Computed values

| crystal | symmetry | case | functional | remark | result |
|---|---|---|---|---|---|
| amorphous Nb2O5 | - | reaction Nb-O + H2S → Nb-SH + H-O of one molecule with one Nb-O bond, mean over 2 typical bonds | r2SCAN+rVV10 | barely checked against measurements; a learned potential made the glass; probably about 0.2 eV too low, to judge by coupled cluster on molecules; the search is unsure in glasses with a metal; many such bonds gave no path; the molecule may have easier ways to react; at some sites the attacked bond doesn't fully break | saddle-point energy (isolated molecule + pristine glass taken as zero) 0.85 eV |
| the gas-phase ligand exchange GaF3 + SiCl4 → GaClF2 + SiCl3F | - | - | ωB97X-D3(BJ) | - | newly formed Ga–Cl bond distance in product 1 2.09 Å; Mayer bond index for the Ga-Cl bond formed in the first product 1.22; Ga Hirshfeld charge (first product) 0.72 e; length of the newly formed Si–F bond in the second product 1.58 Å; Mayer's bond order for the new silicon-fluorine bond in the second-listed product 1.18; q_Hirshfeld(Si) in product 2 0.42 e |
| α-quartz SiO2(0001) with 9.7 geminal silanols per nm², after adding 2.8 HCl per nm² | - | one impact of a neutral 25 eV Ar atom, incident along the normal, on a line that passes 1.88 Å from Cl 2.1 Å above the top and 0.48 Å from H 0.6 Å above the top, slab at 0 K | PBEsol on r2SCAN geometries | not checked against measurements; one trajectory, not a mean; too near zero to tell its sign | ΔE from the pre-impact slab and free projectile to the relaxed slab and everything that left it, at rest 0.89 eV |
| ALD surface step BH3* + I* → BH2* + HI* on Mo(321) with 6.3 nm⁻² of preadsorbed I | - | lateral cell area: 1.11 nm² | RPBE//rev-vdW-DF2 | not checked against measurements; an adsorbed state may be short-lived | ΔE of reaction with adsorbates at infinite separation 1.37 eV |
| Cu(hfac)(cod)(ads) → Cu(cyclo[CCH2CH2CHCHCH2CH2CH])(hfac)(ads) + H(ads) on Al-terminated θ-CuAl2(001) bearing 1.6 CH3CH(CH2)CH3 per square nanometre | - | 1.83 nm² cell, cod: 1,5-cyclooctadiene, hfac: hexafluoroacetylacetonate | harmonic transition-state theory on RPBE//rev-vdW-DF2 | the layer has a lower arrangement that the search missed; the barrier may be too high, as the path starts above the reactants' lowest state; the barrier may be too low, as DFT didn't follow the whole path; may be too fast, as any rise to the separated fragments isn't counted | log10 of the reactive sticking coefficient at 300 °C, neglecting site blocking by the layer -10.9 |
| bilayer of GaSe-type GaInS2 (S-In-Ga-S from the bottom) on GaSe midway between AbbA BaaB and AbbA CbbC stacking | - | atomic planes listed from the bottom, A/B/C for anions, layers strained to share one in-plane unit cell | optB86b-vdW | not checked against measurements | potential step ΔV (upper minus lower vacuum) 250.0 mV |
| tantalum | Im-3m | V_Ta-mediated In_Ta diffusion, path: the lowest for long-range travel | r²SCAN | a rival form or path lies close; the same calculation in PBEsol missed its lab check | volume of migration, defined as +∂Em/∂p 0.2 Å3; dE_m/dε for in-plane biaxial strain, (110) plane (ε > 0 in tension, min. over orientations) -55 meV/%; strain derivative of the migration barrier for biaxial strain in the (110) plane (tensile positive), maximum over orientations 37 meV/%; minimum strain derivative of the migration barrier over orientations, uniaxial stress along [100] (tensile strain positive) -10 meV/%; (∂Em/∂ε)_max over orientations, uniaxial stress along [100], tension positive 4 meV/% |
| clean AlAs(001)-c(4×4)β | - | reaction SiH4(g) → SiH3* + H* (dissociative adsorption) at the two atoms of one dimer (bare As and bare As), central dimer of the block, 1.28 nm² supercell | transition-state theory on HSE06-D3(BJ)//r2SCAN+rVV10 | r2SCAN+rVV10 missed its lab check on barriers | log10 of the barrier-crossing rate in s⁻¹ per vacant site from the gas phase at 400 °C and 1 Torr -5.9; log10 of the barrier-crossing rate in s⁻¹ per vacant site from the gas phase at 550 °C and 1 Torr -4.1; log10 of the barrier-crossing rate in s⁻¹ per vacant site from the gas phase at 700 °C and 1 Torr -2.9; base-10 logarithm of the forward reaction rate constant (s⁻¹) from the adsorbed complex at 400 °C 0.5; base-10 logarithm of the forward reaction rate constant (s⁻¹) from the adsorbed complex at 550 °C 2.5; base-10 logarithm of the forward reaction rate constant (s⁻¹) from the adsorbed complex at 700 °C 3.9 |
| CuCl (110) | - | ligand transfer Cl* + Ga(CH3)3 → CH3* + GaCl(CH3)2, which hands CH3 to a top Cu atom (originally bonded to 3 Cl), A = 1.60 nm² per surface cell | RPBE//r2SCAN+rVV10 | not checked against measurements; other bonds change too; the whole slab distorted, so it may not be the real surface | reaction energy to the adsorbed products, referenced to the separated reactants, excluding desorption 0.63 eV |
| aqueous-phase scission of the silicon–germanium bond in Si(GeH3)(OH)2-GeH3 (a molecular model for SiGe) by HF | - | 6 extra explicit H2O, [etchant] = 1 M, associative pathway | PBE0-D3(BJ)/SMD//B3LYP-D4 | this method missed its lab check | ΔG(separated reactants → reactant complex) at 25 °C 12.1 kJ mol⁻¹; activation free energy from the separated reactants to the first transition state (Si–F bond formation) at 25 °C 57.6 kJ mol⁻¹; Gibbs free energy of the first intermediate (adduct) relative to the separated reactants at 25 °C 45.1 kJ mol⁻¹; free energy of the second transition state (Si–Ge bond breaking) relative to the isolated reactants at 25 °C 50.1 kJ mol⁻¹; relative Gibbs energy ΔG of INT2 (bond cleaved, incoming group bound to the central atom, 25 °C, separated reactants as zero) 30.6 kJ mol⁻¹; G(TS3, H transfer) − G(isolated reactants) at 25 °C 35.6 kJ mol⁻¹ |
| NH2/NH-terminated β-Si3N4(0001) (6.0 and 6.0 nm⁻², respectively) | - | reaction N-SiH(NMe2)2* + NH2 → N-SiH(NMe2)(NMeCH2)* + NH3 (hydrogen abstraction by a radical; following N-H* + SiH(NMe2)3 → N-SiH(NMe2)2* + HNMe2; the grafted Si is bonded to one NH of the surface), lateral cell size 1.50 nm² | HSE06-D3(BJ)//r2SCAN+rVV10 with a CCSD(T) cluster correction | not checked against measurements; a lower path may exist | energy barrier relative to the adsorbed reactants 0.13 eV; energy of the transition state with respect to the infinitely separated reactants 0.19 eV; Ea,rev (from adsorbed products) 1.04 eV; overall barrier Eb (biggest climb from any state to a downstream state, up to and including desorption) 0.19 eV |
| hafnon (hafnium silicate) | - | La–Ti defect pair (LaHf–TiHf), most stable configuration of each charge state | HSE | not checked against measurements | defect relaxation volume for q = 0 11.6 Å3 |